| crystal | case | theory | remark | 0 K thermochemical limit for the reaction [eV] |
|---|---|---|---|---|
| gas-phase dissociative ionization e⁻ + SnCl2(OMe) → SnCl(OMe) + Cl⁺ + 2 e⁻ | - | ωB97M-V//ωB97X-D3(BJ) | not checked against measurements | 14.77 |
| production of GeH3⁻ plus HfCl3 by dissociative attachment of a free electron to vapor-phase Hf(GeH3)Cl3 | - | ωB97M-V//ωB97X-D3(BJ) | not checked against measurements | 0.99 |
| the gas-phase ion-pair formation e⁻ + AlHI2 → AlHI⁺ + I⁻ + e⁻ | - | CCSD(T)//ωB97X-D3(BJ) | not checked against measurements | 7.61 |
| gas-phase dissociative electron attachment e⁻ + SiH2MeCl → SiH2Cl⁻ + CH3 | - | ωB97M-V//ωB97X-D3(BJ) | not checked against measurements | 2.01 |
| gas-phase dissociative ionization e⁻ + GeCl3(dmp) → GeCl2(dmp)⁺ + Cl + 2 e⁻ | dmp: 3-dimethylaminopropyl | B2GP-PLYP-D3(BJ)//ωB97X-D3(BJ) | not checked against measurements | 8.98 |
| gas-phase dissociative ionization e⁻ + GaH2(OEt) → GaH(OEt) + H⁺ + 2 e⁻ | - | r2SCAN-D4//ωB97X-D3(BJ) | not checked against measurements | 16.85 |
| the gas-phase dissociative electron attachment e⁻ + [LiI]2 → LiI⁻ + LiI | - | CCSD(T)//ωB97X-D3(BJ) | not checked against measurements | 1.15 |
| dissociative attachment process e + SnCl3(NiPr2) → Cl + SnCl2(NiPr2)⁻ in the gas phase | - | ωB97M-V//ωB97X-D3(BJ) | not checked against measurements | 0.24 |
| gas-phase dissociative ionization e⁻ + SnMe3(OH) → SnMe2(OH) + CH3⁺ + 2 e⁻ | - | PBE0-D3(BJ)//ωB97X-D3(BJ) | not checked against measurements | 12.82 |
| gas-phase dissociative ionization e⁻ + HfF4(thf) → HfF3(thf)⁺ + F + 2 e⁻ | thf: tetrahydrofuran | PBE0-D3(BJ)//ωB97X-D3(BJ) | not checked against measurements | 12.17 |
| gas-phase dissociative ionization e⁻ + InMe(NH2)2 → In(NH2)2 + CH3⁺ + 2 e⁻ | - | ωB97M-V//ωB97X-D3(BJ) | not checked against measurements | 12.52 |
| gas-phase dissociative ionization e⁻ + Hf(OMe)4(CO) → Hf(OMe)3(CO) + OCH3⁺ (rearranged) + 2 e⁻ | - | B2GP-PLYP-D3(BJ)//ωB97X-D3(BJ) | not checked against measurements | 11.73 |
| dissociative electron attachment to gas-phase CHClI2 yielding I⁻ and CHClI | - | B2GP-PLYP-D3(BJ)//ωB97X-D3(BJ) | not checked against measurements | -1.03 |
| dissociative electron attachment to gas-phase InF2Br yielding Br⁻ and InF2 | - | CCSD(T)//ωB97X-D3(BJ) | not checked against measurements | -0.11 |
| gas-phase EI fragmentation InFBr2 + e⁻ → [InBr2]⁺ + F + 2e⁻ | - | CCSD(T)//ωB97X-D3(BJ) | not checked against measurements | 12.33 |
| gas-phase EI fragmentation SeBr(NH2) + e⁻ → [Se(NH2)]⁺ + Br + 2e⁻ | - | r2SCAN-D4//ωB97X-D3(BJ) | not checked against measurements | 10.78 |
| gas-phase EI fragmentation HfOCl + e⁻ → [HfCl]⁺ + O + 2e⁻ | - | r2SCAN-D4//ωB97X-D3(BJ) | not checked against measurements | 14.72 |
| electron-induced loss of a singly charged hydrogen cation from gas-phase TaH2F2 leaving neutral TaHF2 and 2 free electrons | - | CCSD(T)//ωB97X-D3(BJ) | not checked against measurements; a ground state's spin is unsure | 16.64 |
| electron-impact cracking of SeH(CF3) gas to SeH⁺ + CF3 + 2e⁻ | - | CCSD(T)//ωB97X-D3(BJ) | not checked against measurements | 12.46 |
| electron-impact cracking of Hf(NH2)2 gas to Hf(NH2)⁺ + NH2 + 2e⁻ | - | PBE0-D3(BJ)//ωB97X-D3(BJ) | not checked against measurements; the spin-orbit correction may lower a closed shell slightly too much | 10.60 |
| gas-phase dissociative electron attachment e⁻ + ZnMe(vinyl) → ZnMe⁻ + C2H3 | - | ωB97M-V//ωB97X-D3(BJ) | not checked against measurements | 2.69 |
| gas-phase ion-pair formation e⁻ + Si(OMe)2 → Si(OMe)⁺ + OCH3⁻ + e⁻ | - | ωB97M-V//ωB97X-D3(BJ) | not checked against measurements | 9.37 |
| gas-phase ion-pair formation e⁻ + SnH2(NMe2) → SnH2⁺ (as loosely held pieces) + NMe2⁻ + e⁻ | - | r2SCAN-D4//ωB97X-D3(BJ) | not checked against measurements | 9.04 |
| gas-phase dissociative electron attachment e⁻ + Si(OH)3(OEt) → Si(OH)2(OEt) + OH⁻ | - | CCSD(T)//ωB97X-D3(BJ) | not checked against measurements | 4.15 |
| the gas-phase dissociative electron attachment e⁻ + SnMeI → SnMe⁻ + I | - | PBE0-D3(BJ)//ωB97X-D3(BJ) | not checked against measurements | 1.92 |
| the gas-phase dissociative ionization e⁻ + FeCl → Fe⁺ + Cl + 2 e⁻ | - | CCSD(T)//ωB97X-D3(BJ) | not checked against measurements; a ground state's spin is unsure | 11.32 |
| gas-phase electron-impact dissociative ionization Si(CF3)3 + e⁻ → Si(CF3)2⁺ (rearranged) + CF3 + 2e⁻ | - | B2GP-PLYP-D3(BJ)//ωB97X-D3(BJ) | not checked against measurements | 10.03 |
| production of OH⁻ plus Cd(OH) by dissociative attachment of a free electron to vapor-phase Cd(OH)2 | - | B2GP-PLYP-D3(BJ)//ωB97X-D3(BJ) | not checked against measurements | 1.72 |
| gas-phase dissociative electron attachment e⁻ + SiMe3(OCH2CF3) → SiMe3⁻ + OCH2CF3 | - | r2SCAN-D4//ωB97X-D3(BJ) | not checked against measurements | 4.14 |
| production of NH2⁻ plus MoO(NH2) by dissociative attachment of a free electron to vapor-phase MoO(NH2)2 | - | r2SCAN-D4//ωB97X-D3(BJ) | not checked against measurements; a ground state's spin is unsure | 2.88 |
| the gas-phase dissociative ionization e⁻ + RhCp(CO)(PH3) → RhCp(PH3)⁺ + CO + 2 e⁻ | - | PBE0-D3(BJ)//ωB97X-D3(BJ) | not checked against measurements | 8.60 |
| dissociative attachment process e + TiCl2Br → Cl + TiClBr⁻ in the gas phase | - | r2SCAN-D4//ωB97X-D3(BJ) | not checked against measurements; a ground state's spin is unsure | 3.22 |